cubic gallium arsenide, (Ga_As + Ga_As) complex, charge 0, spin 1, about Cs symmetry, nucleus: As with 4 Ga at 2.45 to 2.48 Å, 3.92 Å from the atom with the most spin, mean of 2 alike | DD-PBE0 on HSE06 geometries (remark: the ground state is unsure; the isotropic part lacks core polarization) | A_iso(⁷⁵As): 16.9 MHz | ⁷⁵As anisotropic hyperfine constant b (A∥ = a + 2b): 6.91 MHz